Y2In2Se3S3 (P1); r²SCAN; static dielectric constant 19.1
Pd3Ga2 (I4/mmm); PBEsol (remark: without LO-TO splitting); highest Γ-point phonon frequency 206 1/cm